Calculated properties

Q: What does DD-r2SCAN give for Mo on Ga's site in β-Ga2O3 [C2/m] (on the Ga site with 6 O neighbours at a mean 2.00 Å, net spin 0 μB at charge +3 and 1 μB at charge +2, in a metastable form at charge +3) (remark: such barriers missed their lab check, and real ones can be far lower)?
A: The Marcus capture barrier (electron capture at charge +3) is 1.62 eV.

Task: estimate the HISS result for a zirconium atom occupying an aluminum lattice site in corundum (aluminium oxide) (net spin 0 μB at charge +1 and 1 μB at charge 0) (remark: the carrier changes its orbital on the way; such barriers missed their lab check, and real ones can be far lower).
Answer: Marcus capture barrier (electron capture at charge +1) 0.46 eV

Task: estimate the HISS result for the carbon self-interstitial in diamond (carbon) (net spin 1 μB at charge +1 and 0 μB at charge 0) (remark: the spin is unsure; may be a broken-symmetry spin state; other motions may carry the capture; such barriers missed their lab check, and real ones can be far lower).
Answer: Marcus capture barrier (hole capture at charge 0) 1.88 eV

Task: estimate the DD-r2SCAN result for a silicon-site vacancy complexed with a phosphorus atom occupying a silicon lattice site in zinc-blende SiGe [F-43m] (an ordered alloy, net spin 1 μB at charge 0 and 2 μB at charge -1) (remark: the spin is unsure; the same atoms are lower as another defect; such barriers missed their lab check, and real ones can be far lower).
Answer: Marcus capture barrier (hole capture at charge -1) 0.27 eV

Q: What does DD-r2SCAN give for a vacancy of Sn in rutile SnO2 [P42/mnm] (net spin 1 μB at charge -1 and 2 μB at charge -2, in a metastable form at charge -1) (remark: may be a broken-symmetry spin state; one charge is never the lowest (negative U); the carrier changes its orbital on the way; such barriers missed their lab check, and real ones can be far lower)?
A: The Marcus capture barrier (electron capture at charge -1) is 0.03 eV and the Marcus capture barrier (hole capture at charge -2) is 0.24 eV.

Q: What does HISS give for a titanium atom occupying a magnesium lattice site in rock-salt magnesia (net spin 0 μB at charge +2 and 1 μB at charge +1) (remark: the carrier changes its orbital on the way; such barriers missed their lab check, and real ones can be far lower)?
A: The Marcus capture barrier (electron capture at charge +2) is 1.74 eV, the classical capture barrier from the configuration-coordinate curves (hole capture at charge +1) is 0.72 eV and the Marcus capture barrier (hole capture at charge +1) is 0.64 eV.

Q: What does r2SCAN meta-GGA give for Zr on Ga's site in zinc-blende GaAs [F-43m] (net spin 0 μB at charge +1 and 1 μB at charge 0) (remark: such barriers missed their lab check, and real ones can be far lower)?
A: The Marcus capture barrier (electron capture at charge +1) is 0.00 eV, the classical capture barrier from the configuration-coordinate curves (hole capture at charge 0) is 2.21 eV and the Marcus capture barrier (hole capture at charge 0) is 2.10 eV.

Task: estimate the DD-r2SCAN result for the gallium self-interstitial complexed with a phosphorus atom occupying a nitrogen lattice site in wurtzite gallium(III) nitride [P63mc] (net spin 0 μB at charge +3 and 1 μB at charge +2, in a metastable form at charge +2) (remark: one charge is never the lowest (negative U); such barriers missed their lab check, and real ones can be far lower).
Answer: Marcus capture barrier (electron capture at charge +3) 0.12 eV, classical capture barrier from the configuration-coordinate curves (hole capture at charge +2) 1.05 eV and Marcus capture barrier (hole capture at charge +2) 1.07 eV